DFT results

| Crystal | Symmetry | System | Theory | Result |
|---|---|---|---|---|
| Ca2BiF | P4/nmm | (100) surface, 11.6 Å film | r2SCAN | ionization energy 3.11 eV |
| Ca3ZnAl3Sn2 | P-62m | (10-10) surface, 18.8 Å film | r2SCAN | density of states within about 0.2 eV of the Fermi level 0.385 states/eV per atom |
| MgY3Ir2RhZn2 | Amm2 | (010) surface, 18.5 Å film | HSE06 | density of states within about 0.2 eV of the Fermi level 0.361 states/eV per atom |
| BaHfAs2O8 | P-3 | - | DD-RSH-CAM | computed widest gap near the Fermi level 8.050 eV; computed gap between filled and empty levels 8.050 eV |